Calculated properties

HfTi₃Si₈ in Amm2, no. 38
functional: GGA-PBE
N(E) within ~0.4 eV of E_F: 0.288 states/eV per atom

HfZr5Ti4Si6 in Amm2, +3% biaxial strain in the (001) plane
functional: GGA-PBE
N(E) within ~0.4 eV of E_F: 0.666 states/eV per atom
strain energy: 24.42 meV per atom
average in-plane normal stress (+ tensile, − compressive): 7.496 GPa

2H-WTe₂
functional: HSE
calculated band gap: 1.18 eV
measured: WTe2 (1T', 6-layer polytype): band gap = 0.06 eV (quantum spin Hall monolayer on bilayer graphene/6H-SiC, ARPES)

HfZrTiO₆ in P3m1, no. 156
functional: r²SCAN
unit-cell edge length a: 3.541 Å
c-axis lattice parameter: 8.539 Å
theoretical density: 7.407 g/cm3
average nearest-neighbor distance ⟨d_NN⟩: 2.113 Å